Calculated properties

With PBEsol on HSE06 geometries, we obtain for substitutional Ge on the Al site paired with substitutional Zr on the Al site in α-Al2O3 (q = +1, S = 1/2, approximately C3 symmetry) (remark: this charge is never the stable one) a total spin population on the Al atoms of 0.02 electrons, a total spin population on the Ge atoms of 0.34 electrons, a total spin population on the O atoms of 0.58 electrons and a total spin population on the Zr atoms of 0.06 electrons.

Calculations on the F-43m phase of GaP with Te-for-P substitution at 6.25% of the P positions (doping level 1.5×10²¹ cm⁻³) (periodic charge-neutral doping, pristine r2SCAN lattice constants, SOC not included) with LAK on r²SCAN geometries (remark: the same calculation in HSE06 missed its lab check) yield a computed electron-induced band gap change in the pristine host (jellium model, equal carrier density) of -0.001 eV.

Calculations on lanthanum interstitial in hydrogenated SiCN glass, 21 at.% hydrogen (charge state 0, ground-state site in each structural model, averaged over models) with DFT (r2SCAN) (remark: this method missed its lab check; the glass is a bond-switching model; the guest binds to a flaw of the glass in some cells) yield a distance from La to its nearest neighbor of 2.30 Å.

With HSE06//r²SCAN+rVV10, we obtain for a single Ti atom adsorbed on monolayer MoSe2 (remark: the same calculation in r2SCAN+rVV10 missed its lab check on barriers) a lowest-barrier direction's hop activation energy of 0.432 eV.

With DFT (r2SCAN), we obtain for an O atom (bonded to 4 In; to 3 In without the defect; 1.98 Å from the defect) at interstitial H (charge -1; as a hydroxyl; nearest metals Ga at 2.4 Å, In at 2.5 Å, In at 2.7 Å, In at 2.9 Å and In at 3.0 Å) in amorphous indium gallium oxide with an atomic In:Ga ratio of 2:1 (remark: not checked against measurements; a learned potential made the glass; the structure isn't a minimum in HSE06; it may ionize in a larger cell; metals trap two of the electrons, and in HSE06 such forms are almost never as stable as charge +1; without the cell's charged background, about 0.2 eV higher per unit of positive charge; with the core hole its sign may differ) an O 1s binding energy shift without final-state effects, relative to the O average in the defect-free film of -0.32 eV and an initial-state ΔBE(O 1s) vs. the same atom without the defect of 0.07 eV.

Calculations on beryllium and titanium co-doped zinc blende AlN, 16.7 at.% Be and 16.7 at.% Ti on the cation sublattice (stress-free, Al32Be8Ti8N48 SQS supercell, one configuration) with r²SCAN+rVV10 (remark: not checked against measurements) yield a lattice constant a of 4.347 Å.

With r²SCAN+rVV10, we obtain for the band of the Si-Ge stretch of GeH3 bonded to Si (mixed with the motion of the slab's own bonds; one mode per cell) at the reacting site after the step Ge2H6(g) → GeH3* + GeH3* (at the two atoms of one dimer (bare Si and bare Ge)) on otherwise H-covered Si(001)-2×1 (2.4 nm² cell) (remark: the product may have lower forms) a mean length of the bonds involved in the stretch of 2.371 Å and a longitudinal interatomic force constant (Cartesian IFC) of the bond of 8.7 eV/Å².

Calculations on an O dangling bond attached through one Si back-bond near the SiO2/Si(111) interface (d_int = 4.2 Å (in a-SiO2, from interface #1)) with TASK (remark: one site in one model; one charge is only metastable; the defect moves or rebonds away from this site; a nearby site is lower; a lower state of another sort isn't counted; its rebonding leaves an atom further out short of a bond; the same calculation in HSE06 missed its lab check) yield an E(0/-1) − E_V, with E_V of Si of 1.99 eV.

Calculations on MoCl5 on clean Ti(0001) (molecular adsorption, coverage 0.84 nm⁻²) with vdW-DF2 (remark: the same calculation in r2SCAN+rVV10 missed its lab check; at best metastable, as a reacted form is lower in r2SCAN+rVV10) yield an energy of adsorption, negative when adsorption is favorable of -7.42 eV.

Calculations on the O-site F dopant in amorphous InGaZnO (In/Ga/Zn = 2/3/1) (O site originally coordinated by two Ga at 1.85 and 2.02 Å and one In at 2.09 Å) with DFT (r2SCAN) (remark: a learned potential made the glass; not checked against measurements; one site in one model) yield a Fermi level, counted upwards from the conduction band minimum, at which the ion takes two electrons and parts into a neutral O vacancy and a distant ion (charge +1) of 0.68 eV.

With DFT (r2SCAN), we obtain for substitutional Mg on the Si site paired with a Si vacancy in 4H-SiC (both on k sites of Si, spin moment 1 μB in charge state +1 and 0 μB in charge state 0) (remark: the spin is unsure; may be a broken-symmetry spin state; the same atoms are lower as another defect; this method missed its lab check) a (0/+) charge transition level above the VBM of 0.08 eV and a donor ionization energy (0/+) of 2.53 eV.

Calculations on CdS (space group #216) (under (111)[11-2] shear, all other stress components relaxed) with DFT (PBEsol) (remark: the same calculation in r2SCAN missed its lab check; another distortion may set in much earlier) yield an ideal shear strength (first maximum of the true stress) of 2.23 GPa.